Calculations on sodium barium strontium antimonide (Na<sub>3</sub>BaSr<sub>2</sub>Sb<sub>3</sub>) (space group Amm2, No. 38) (at 300 K) with r²SCAN+rVV10 yield a lattice thermal conductivity (a) of 2.7 W/(m K), a lattice thermal conductivity (b) of 2.0 W/(m K) and a lattice thermal conductivity (c) of 2.0 W/(m K).

Calculations on magnesium scandium chromium sulfide (MgScCrS<sub>4</sub>) (space group Imma, No. 74) (at 600 K) with r²SCAN yield a lattice thermal conductivity of 6.1 W/(m K), an isotopically pure lattice thermal conductivity of 6.2 W/(m K), a lattice thermal conductivity in 100 nm grains of 3.7 W/(m K), a lattice thermal diffusivity of 3.1 mm²/s, an isochoric heat capacity of 1.98 MJ/(m³ K) and a heat capacity weighted anharmonic linewidth percent of frequency of 2.0.

With r²SCAN+rVV10, we obtain for MnPSe<sub>3</sub> (space group R-3, No. 148) (at 600 K) a lattice thermal conductivity of 1.5 W/(m K), an isotopically pure lattice thermal conductivity of 1.5 W/(m K), a lattice thermal conductivity in 100 nm grains of 1.3 W/(m K), a lattice thermal diffusivity of 0.89 mm²/s, an isochoric heat capacity of 1.73 MJ/(m³ K) and a heat capacity weighted anharmonic linewidth percent of frequency of 4.3.

Calculations on barium gadolinium platinum oxide (BaGd<sub>2</sub>PtO<sub>5</sub>) (space group P4/mbm, No. 127) (at 600 K) with r²SCAN yield a lattice thermal conductivity (a) of 1.6 W/(m K), a lattice thermal conductivity (b) of 1.6 W/(m K) and a lattice thermal conductivity (c) of 2.2 W/(m K).